DFT results

PdPtTa₂ (space group #38) by DFT-r2SCAN -> D(E) averaged from about 0.2 eV below to about 0.2 eV above EF 0.964 states/eV per atom, average Fermi velocity 3.381 10⁵ m/s, ħω_p (directional average) 4.706 eV, ⟨ρλ⟩ (orientational average) 8.889 10⁻¹⁶ Ω m²
Al₃Cu₅ (space group #65), on the lattice of Ag5Al3 by rVV10 -> D(E) averaged from about 0.2 eV below to about 0.2 eV above EF 0.285 states/eV per atom
BiAg₃ (space group #59) by rSCAN -> D(E) averaged from about 0.2 eV below to about 0.2 eV above EF 0.322 states/eV per atom
CoIrNb (space group #194) by r2SCAN+SOC -> D(E) averaged from about 0.2 eV below to about 0.2 eV above EF 0.740 states/eV per atom
MoP2 (space group Fd-3m) by DFT-HSE06 -> D(E) averaged from about 0.2 eV below to about 0.2 eV above EF 0.539 states/eV per atom, second-order elastic constant C11 55.14 GPa, second-order elastic constant C12 51.57 GPa, second-order elastic constant C44 -5.54 GPa
GaO (space group F-43m) by GAM -> D(E) averaged from about 0.2 eV below to about 0.2 eV above EF 0.333 states/eV per atom, average Fermi velocity 6.332 10⁵ m/s, ΔE (vs. Immm phase) 474.1 meV/atom
Pd₃Sc₂Mg (space group #123), +3.6% uniaxial strain along [110] by mBEEF (remark: doubtful) -> D(E) averaged from about 0.2 eV below to about 0.2 eV above EF 0.468 states/eV per atom
TiZnB (space group P-3m1) by DFT-PBEsol -> D(E) averaged from about 0.2 eV below to about 0.2 eV above EF 0.335 states/eV per atom, Hill shear modulus 66.06 GPa, Hill-averaged Young's modulus 170.4 GPa, second-order elastic constant C11 319.5 GPa, second-order elastic constant C12 53.83 GPa, second-order elastic constant C13 69.51 GPa
hcp Mg (space group #194) by DFT-PBEsol -> D(E) averaged from about 0.2 eV below to about 0.2 eV above EF 0.406 states/eV per atom, average Fermi velocity 9.208 10⁵ m/s, ħω_p (directional average) 7.739 eV, free-carrier plasma energy in the ab plane 7.631 eV, ħω_p,c 7.951 eV, ⟨ρλ⟩ (orientational average) 9.436 10⁻¹⁶ Ω m²
AuCu₂La (space group #123), on the lattice of LaPd2Au by DFT-r2SCAN -> D(E) averaged from about 0.2 eV below to about 0.2 eV above EF 0.574 states/eV per atom, average Fermi velocity 5.037 10⁵ m/s
AlNiFeTi (space group #216) by DFT (LDA) -> D(E) averaged from about 0.2 eV below to about 0.2 eV above EF 0.810 states/eV per atom, average Fermi velocity 2.789 10⁵ m/s, largest atomic spin magnetic moment 0.000 μB
Al₂HfSc₃C₂ (space group #156) by LAK -> D(E) averaged from about 0.2 eV below to about 0.2 eV above EF 0.426 states/eV per atom
ordered Hf₀.₅Zr₀.₅Hg (space group #99) by TASK -> D(E) averaged from about 0.2 eV below to about 0.2 eV above EF 0.838 states/eV per atom, average Fermi velocity 3.969 10⁵ m/s
ZrHfGeN (space group #187), on the lattice of HfZrSnN by DFT (LDA) -> D(E) averaged from about 0.2 eV below to about 0.2 eV above EF 0.403 states/eV per atom
ordered Zr₂PSe₁.₅S₀.₅ (space group #6), -0.75% uniaxial strain along [100] by r2SCAN+D3(BJ) (remark: doubtful) -> D(E) averaged from about 0.2 eV below to about 0.2 eV above EF 0.337 states/eV per atom
Pd₆MgCa (space group #123) by DFT-PBEsol -> D(E) averaged from about 0.2 eV below to about 0.2 eV above EF 0.927 states/eV per atom, Hill shear modulus 42.65 GPa, Hill-averaged Young's modulus 115.6 GPa, second-order elastic constant C11 163.7 GPa, second-order elastic constant C12 116.6 GPa, second-order elastic constant C13 117.8 GPa